Task: estimate the r2SCAN, for the best-conducting or the mean polarisation result for CaPtAl (Pnma, orthorhombic).
Answer: energy of the first plasmon for the polarisation of highest conductivity or averaged over polarisations 13.73 eV